Computed values

gupeiite (Fe3Si)
functional: MACE-MPA-0 (machine-learned potential)
lowest optical phonon at the zone centre (negative if imaginary): 191.6 cm⁻¹

Zn2HgMgTe4 in I-42m
functional: DFT-PBEsol
lowest optical phonon at the zone centre (negative if imaginary): 35.77 cm⁻¹

Sn2Pb3S3Se2 in R3m, at 2 GPa
functional: DFT-PBEsol
lowest optical phonon at the zone centre (negative if imaginary): 37.78 cm⁻¹

ThLi2Br6 in P-31m
functional: r2SCAN+D3(BJ)
lowest optical phonon at the zone centre (negative if imaginary): 43.62 cm⁻¹

SnKFI2 in P2_1/m, (001) in-plane biaxial strain of -3%
functional: HSE06+D3(BJ)
lowest optical phonon at the zone centre (negative if imaginary): 43.29 cm⁻¹

Al3Cu2IrY3 in P-62m
functional: DFT-PBEsol
lowest optical phonon at the zone centre (negative if imaginary): 87.54 cm⁻¹
resistivity from phonons at 300 K (in the basal plane): 127.6 μΩ cm
resistivity from phonons at 300 K (along c): 56.19 μΩ cm
electron-phonon coupling constant λ: 0.913
electrons' mean free path at 300 K: 2.359 nm

Au6As2O6SeS in R3
functional: DFT-PBEsol
lowest optical phonon at the zone centre (negative if imaginary): 23.81 cm⁻¹

Ru3Ir in P6_3/mmc
functional: SevenNet-l3i5 (machine-learned potential)
lowest optical phonon at the zone centre (negative if imaginary): 79.89 cm⁻¹

AgCs5Cl4 in I4/mmm, +1.6% strain along the [001] axis, no transverse cell relaxation
functional: PET-MAD-S 1.6 (machine-learned potential)
lowest optical phonon at the zone centre (negative if imaginary): 17.61 cm⁻¹

MgBi2O6 in P-31m
functional: rev-vdW-DF2
lowest optical phonon at the zone centre (negative if imaginary): 40.84 cm⁻¹

CdAgPO4 in I-4
functional: DFT (r2SCAN)
lowest optical phonon at the zone centre (negative if imaginary): 55.20 cm⁻¹
mean electronic relative permittivity: 2.963
long-wavelength refractive index (mean over directions): 1.721
birefringence (extraordinary less ordinary index): -0.033

NbFePt2 in P4/mmm
functional: DFT-PBEsol
lowest optical phonon at the zone centre (negative if imaginary): 86.39 cm⁻¹